{"formula": "amorphous In-Ga-Zn-O (In:Ga:Zn = 2:1:1)", "case": "O atom (bonded to 3 In and 1 Zn; 3.13 Å from the defect) at an O vacancy (charge 0; the missing O was bonded to 2 In and 2 Zn; nearest metals Zn at 1.6 Å, In at 1.9 Å, In at 2.2 Å, Zn at 2.4 Å and In at 3.5 Å)", "xc": "HSE06 on r2SCAN geometries", "remark": "such values missed their lab check; a learned potential made the glass", "¹⁷O quadrupolar coupling constant C_Q [MHz]": 1.53}